Simulation summary

r²SCAN predicts that neutral interstitial lithium (Li_i) in cubic GaAl6BN8 (space group F-43m, #216) (32 atoms per supercell) has a maximum displacement of a host atom from its unrelaxed position of 0.682 Å.
GGA-PBEsol predicts that the tetragonal SrCa5Mg4 (1 1 0) surface (space group P4/mmm, #123) (5.6 Å slab) has a density of states within about 0.2 eV of the Fermi energy of 1.011 states/eV per atom.
HSE06 predicts that the orthorhombic CuGe3As4 (1 1 0) surface (space group Pmn21, #31) (10.4 Å slab) has a calculated lowest direct band-gap energy E_dir of 0.715 eV.
HISS gives the tetragonal Cs2HgSnTe4 (1 0 0) surface (space group I-42m, #121) (13.5 Å slab) an EA of 3.77 eV.
GGA-PBEsol gives the hexagonal CrIr (11-20) surface (space group P-6m2, #187) (12.0 Å slab) a density of states within about 0.2 eV of the Fermi energy of 1.032 states/eV per atom.
MEAM (force field) predicts that Co2Cu5 (space group I4/mmm) has a bulk modulus of 153 GPa.
GGA-PBEsol predicts that tetragonal ErCu2Si2 (space group I4/mmm, #139) has a density of states within about 0.2 eV of the Fermi energy of 1.649 states/eV per atom, a spin polarisation of the electronic states near the Fermi level of -83.89 % and a highest spin magnetic moment among all atomic sites of 2.542 μB.
r²SCAN gives a chromium substitutional on copper (CrCu) in L12 PdCu3 (site fraction 1/24) a density of states within about 0.4 eV of the Fermi energy of 0.366 states/eV per atom.
r²SCAN gives orthorhombic ScAgSnS3 (space group Cmcm, #63) (remark: doubtful: it includes the strain energy of another functional's geometry) a formation energy of -1.08 eV/atom.
GGA-PBEsol predicts that monoclinic Hf2Zr2S3O3 (space group Cm, #8) has a calculated energy gap of 0.00 eV.
HSE06 gives the (010) surface of Ag5Cu (space group Cm) (5.6 Å film) (remark: doubtful: it includes the strain energy of another functional's geometry) a specific surface energy of 0.95 J m-2.
GGA-PBEsol predicts that a (10-10) film of CrPdP (about 11 Å thick, with Mn for the outermost Cr) has a mean distance to the closest neighbouring atom of 2.379 Å, a thickness d from the bottommost to the topmost atom of 9.351 Å and a nearest-neighbour distance from a substitution site to the rest of the slab of 2.381 Å.
MACE-MPA-0 (machine-learned potential) predicts that the cubic ScNi (1 1 0) surface (space group Pm-3m, #221) (17.7 Å slab) has a specific surface energy of 1.14 J m-2.
r²SCAN+SOC gives La6SiP2S3 (space group C2/m) a density of states within about 0.4 eV of the Fermi energy of 0.326 states/eV per atom.
BEEF-vdW predicts that a slab model of the (10-10) surface of MgNi2In (thickness ≈ 11 Å, indices referred to the ordered cell) has a density of states within about 0.2 eV of the Fermi energy of 0.686 states/eV per atom.
GGA-PBEsol predicts that a gallium substitutional on nickel (GaNi) in L12 Ni3Sn (space group Pm-3m, #221) (site fraction 1/24) has a substitutional energy of 0.09 eV.
GGA-PBEsol predicts that a neutral missing iodine atom (VI) in orthorhombic Li3ClI2 (space group Imm2, #44) (30 atoms per supercell) has a net magnetic moment of the simulation cell (spin only) of 1 μB and a highest spin magnetic moment among all atomic sites of 0.037 μB.
HSE06 predicts that an antimony substitutional on germanium (SbGe) in cubic Zr4Co7Ge6 (space group Im-3m, #229) (site fraction 1/12) has a density of states within about 0.4 eV of the Fermi energy of 0.439 states/eV per atom.
r²SCAN predicts that the tetragonal BaMnRuP2 (1 0 0) surface (space group I-4m2, #119) (3.9 Å slab) has a density of states within about 0.2 eV of the Fermi energy of 0.517 states/eV per atom, a spin polarisation of the electronic states near the Fermi level of 30.03 % and a highest spin magnetic moment among all atomic sites of 3.601 μB.
GGA-PBEsol predicts that RhNiZn2 (space group Fm-3m) has a cell volume per atom of 12.3 Å³/atom.
v2-sregTM gives the tetragonal In3Ga2Te5 (1 1 0) surface (space group I4/mmm, #139) (6.1 Å slab) a calculated energy gap of 0.00 eV.
HSE06 predicts that the orthorhombic SrNi4P2 (1 1 0) surface (space group Cmmm, #65) (14.9 Å slab) has a density of states within about 0.2 eV of the Fermi energy of 0.463 states/eV per atom.
EAM (force field) gives rhombohedral Co2NiAl4 (space group R3m, #160) (remark: without LO-TO splitting) an ω_max(Γ) of 386 cm-1.
v2-sregTM gives a 2D slab of monoclinic IrSnSe4 (space group C2/m, #12) (2 layers thick) an E_vac − E_F of 5.87 eV.